Calculated properties

AgAl₆Zn₂ (#15) was studied in DFT (r2SCAN), where its hyperbolic bandwidth equals 0.00 eV and its average imaginary part of the interband relative permittivity (800–2500 nm) equals 120.
Within DFT (r2SCAN), MgRhBi2 (P-3m1) is found to have a hyperbolic bandwidth of 0.00 eV and an average imaginary part of the interband relative permittivity (800–2500 nm) of 31.
Within DFT (r2SCAN), Ga₄Pt₃Y (#123) is found to have a hyperbolic bandwidth of 0.00 eV and an average imaginary part of the interband relative permittivity (800–2500 nm) of 41.
AuLa₄SeTe₂ (#10) was studied in r2SCAN+rVV10, where its hyperbolic bandwidth equals 0.00 eV and its average imaginary part of the interband relative permittivity (800–2500 nm) equals 22.
Within DFT (r2SCAN), AgAlZn (#44) is found to have a hyperbolic bandwidth of 0.00 eV and an average imaginary part of the interband relative permittivity (800–2500 nm) of 49.
LaPd₂Sn (#62) was studied in DFT (r2SCAN), where its hyperbolic bandwidth equals 0.00 eV and its average imaginary part of the interband relative permittivity (800–2500 nm) equals 30.
Within DFT (r2SCAN), Ba2ZnGa4Si3 (P-4m2) is found to have a hyperbolic bandwidth of 0.43 eV and an average imaginary part of the interband relative permittivity (800–2500 nm) of 29.
Ga₈Sr₃Zn₃ (#71) was studied in DFT (r2SCAN), where its hyperbolic bandwidth equals 0.00 eV and its average imaginary part of the interband relative permittivity (800–2500 nm) equals 43.
Ag₃Pt₅ (#38) was studied in DFT (r2SCAN), where its hyperbolic bandwidth equals 0.00 eV and its average imaginary part of the interband relative permittivity (800–2500 nm) equals 58.
Within DFT (r2SCAN), LiNiGa (P63/mmc) is found to have a hyperbolic bandwidth of 0.00 eV and an average imaginary part of the interband relative permittivity (800–2500 nm) of 23.
Within DFT (r2SCAN), Ni₂SnY (#194) is found to have a hyperbolic bandwidth of 0.00 eV and an average imaginary part of the interband relative permittivity (800–2500 nm) of 28.
Within DFT (r2SCAN), Al₃Au₅Sr₂ (#72) is found to have a hyperbolic bandwidth of 0.00 eV and an average imaginary part of the interband relative permittivity (800–2500 nm) of 51.